Simulation summary

Within r²SCAN fit to orders, Na2CoO3 (Cmc21) (transition: Néel) is found to have a θCW (fit to energies of magnetic configurations) of -1431 K, a spin-wave bandwidth from exchange constants fitted to magnetic orderings of 136 meV and a spin-wave velocity vsw from exchange constants fitted to different magnetic orders of 51.7 km s⁻¹. Within r²SCAN+rVV10 fit to orders, Mn3 S6 Sb2 (C2) (transition: Néel) is found to have a θCW (fit to energies of magnetic configurations) of -1064 K. O4 Ti1 W1 (I4₁md) (transition: Curie) was studied in r²SCAN+U fit to orders, where its θCW (fit to energies of magnetic configurations) equals 228 K and its spin-wave bandwidth from exchange constants fitted to magnetic orderings equals 139 meV. Within r²SCAN+U fit to orders, Mn1 Ni1 O5 P1 (C2/c) (transition: Curie) is found to have a θCW (fit to energies of magnetic configurations) of 77 K, a spin-wave bandwidth from exchange constants fitted to magnetic orderings of 37 meV and a spin wave stiffness coefficient from exchange constants fitted to spin configurations of 48 meV Å².